DFT results

## AlCuNiZr (space group P-3m1)
r2SCAN results
formation energy: -0.53 eV/atom